Simulation summary

According to DFT (r2SCAN), Ca2ScNbO6 (space group P21/c) has a net moment of 0.00 μB/atom.